Computed values

According to HSE06 hybrid DFT, Ni₂Cu₃ (space group C2/m) has an electronic DOS in a window of about ±0.2 eV centered on the Fermi energy of 0.399 states/eV per atom.